Calculated properties

Within r²SCAN+rVV10, YSnVS5 (space group P21/m) is found to have an energy above competing phases of 51 meV/atom and a states at Fermi level of 0.08 per eV per atom. The (001) surface of TiMoCo2Ge2 (space group P-4m2) (no spin) was studied in r²SCAN+rVV10 (remark: may be polar), where its surface energy equals 2.81 J/m². Within DFT (r2SCAN), orthorhombic Mn4FeGe (space group #65) is found to have a volume of 13.3 Å³ per atom. Within DFT (r2SCAN), monoclinic Li2B2Se5 (space group #15) is found to have an energy of formation of -0.61 eV per atom. rhombohedral CaZnSn2 (space group #166) was studied in DFT (r2SCAN), where its volume equals 27.3 Å³ per atom. Within DFT (r2SCAN), a hexagonal Nb2Fe3Al(10-12) slab (space group #194) is found to have a work function of 3.91 eV. Within DFT (r2SCAN), BaSr3Pt3Au2 (space group Cmcm) is found to have a calculated band gap of 0.00 eV. hexagonal Ba5Pa3Te12 (space group #189) was studied in r²SCAN+rVV10, where its density equals 6.15 g/cm³, its energy above competing phases equals -2 meV/atom, its cohesive energy equals 4.61 eV/atom and its states at Fermi level equals 0.34 per eV per atom.